Computed values

regular gallium-oxygen bond near the interface of amorphous HfO2 on amorphous InGa3Zn2O8, 2.2 Å into the amorphous InGa3Zn2O8 from interface 1, total charge 0, reaction: Ga-O + H2O → Ga-OH + H-O
functional: HISS
remark: one path at one site in one model; an end point may not be fully relaxed; may include a change elsewhere in the stack; not checked against measurements
forward activation energy: 0.54 eV
reverse reaction barrier: 0.43 eV
reaction energy ΔEr (EFS − EIS): 0.11 eV

Si(100)-(2×1):H with one H on each dimer atom, etch step (*Si)2(*SiH)SiH + CF2(g) → (*Si)2SiH-CF2-*SiH (CF2 inserting into the Si-Si dimer bond), cell area 1.18 nm²
functional: RPBE//r2SCAN+rVV10
remark: r2SCAN+rVV10 missed its lab check on barriers
intrinsic barrier from the adsorbed state: 0.57 eV
energy of the TS referenced to the separated reactants: 0.71 eV
activation energy of the reverse reaction: 2.47 eV
largest cumulative energy rise between any state and a later one on the reaction pathway: 0.71 eV